Simulation summary

Formula & Case & Functional & Length of the Ga–N bond to the leaving group [Å] \\
\hline
INT2 for Ga–N bond cleavage in Ga(OH)F(H2O)-NHGa(OH)2(H2O) (GaN cluster model) by aqueous HF2⁻ & 3 further explicit waters, etchant at 1 mol/L, a path on which the metal first binds the new group; at this point: with the bond whole and a new group other than water on the metal & B3LYP-D4/C-PCM & 2.031 \\